DFT results

formula & symmetry & method & Ni 3d PDOS per atom integrated over occupied states & centroid of the occupied Ni 3d PDOS (E$_F$ = 0) [eV] \\
\hline
ScHfFeNi & P4mm, no. 99 & r2SCAN meta-GGA & 8.8 & -2.27 \\